Computed values

HSE06 hybrid DFT run on AuBaGe (P6₃/mmc) finished: average DOS within approximately ±0.4 eV of the Fermi level = 0.614 states/eV per atom
SCAN run on Al₃Hf₂Ir (R3̄m), point defect Hf_Al⁰, 24-atom cell finished: average DOS within approximately ±0.4 eV of the Fermi level = 0.670 states/eV per atom
HSE06 hybrid DFT run on Ge3Sb2SeTe5 (P1) (remark: doubtful) finished: average DOS within approximately ±0.4 eV of the Fermi level = 0.200 states/eV per atom
HSE06 hybrid DFT run on AgCu₇ (Cmmm), point defect V_Cu⁰ (site 3 of 3), 32-atom cell finished: average DOS within approximately ±0.4 eV of the Fermi level = 0.229 states/eV per atom
HSE06 hybrid DFT run on body-centered cubic lithium finished: average DOS within approximately ±0.4 eV of the Fermi level = 0.393 states/eV per atom
GGA-PBEsol run on CoFe₂Ni₅ (Pbam), point defect Co_Ni⁰ (site 3 of 3), 32-atom cell finished: average DOS within approximately ±0.4 eV of the Fermi level = 0.813 states/eV per atom, spin polarization near the Fermi level = -48.86 %, total spin moment per cell = 41.56 Bohr magnetons, largest local magnetic moment (spin contribution) = 2.788 Bohr magnetons
DFT-LDA run on CsCl-type cobalt aluminide finished: average DOS within approximately ±0.4 eV of the Fermi level = 0.481 states/eV per atom
GGA-PBEsol run on C₂MnRuY (I4̄m2), point defect V_Y⁰, 25-atom cell finished: average DOS within approximately ±0.4 eV of the Fermi level = 0.639 states/eV per atom, spin polarization near the Fermi level = -18.16 %, total spin moment per cell = 3.878 Bohr magnetons, largest local magnetic moment (spin contribution) = 0.864 Bohr magnetons